Task: estimate the DFT-r2SCAN result for a Ga atom (bonded to 4 O; 3.15 Å from the defect) at an O vacancy holding one H (charge +1; as H on metal; the missing O was bonded to 1 In, 1 Ga and 1 Zn; nearest metals Ga at 1.8 Å, Zn at 1.9 Å, In at 2.2 Å, Zn at 3.2 Å and Ga at 3.2 Å) in non-crystalline InGaZnO4 formed by cooling at 270 kelvin per picosecond (remark: not checked against measurements; a learned potential made the glass; without the cell's charged background, about 0.2 eV higher per unit of positive charge; with the core hole its sign may differ).
Answer: Ga 1s BE shift (initial state only) vs. mean Ga BE of the defect-free film -0.25 eV and initial-state Ga 1s core-level binding energy shift relative to the same atom in the defect-free structure 0.01 eV